With r2SCAN+rVV10, we obtain for lanthanum zinc antimonide (La4Zn3Sb8) in #121 a product of resistivity and electron mean free path along the least favourable axis of 158 ×10⁻¹⁶ Ω m².
Calculations on MgZn2Al intermetallic in #123 with r²SCAN yield a product of resistivity and electron mean free path along the least favourable axis of 8.30 ×10⁻¹⁶ Ω m².
Calculations on HfNiSi in Pnma with r²SCAN yield a product of resistivity and electron mean free path along the least favourable axis of 140 ×10⁻¹⁶ Ω m².
With r²SCAN, we obtain for MgZn2Ga6 in C2/c a product of resistivity and electron mean free path along the least favourable axis of 23.6 ×10⁻¹⁶ Ω m².
With r²SCAN, we obtain for lanthanum manganese nickel silicide (LaMnNiSi2) in #119 a product of resistivity and electron mean free path along the least favourable axis of 23.9 ×10⁻¹⁶ Ω m² and a transport spin polarization of 82 %.
With r²SCAN, we obtain for FeNi2Cu in I4/mmm a product of resistivity and electron mean free path along the least favourable axis of 10.3 ×10⁻¹⁶ Ω m² and a transport spin polarization of 52 %.
Calculations on strontium calcium nitride (Sr2CaN) in #71 with r2SCAN+rVV10 yield a product of resistivity and electron mean free path along the least favourable axis of 34.0 ×10⁻¹⁶ Ω m² and a transport spin polarization of -18 %.
Calculations on WMo2 intermetallic in #63 with r²SCAN yield a product of resistivity and electron mean free path along the least favourable axis of 7.80 ×10⁻¹⁶ Ω m².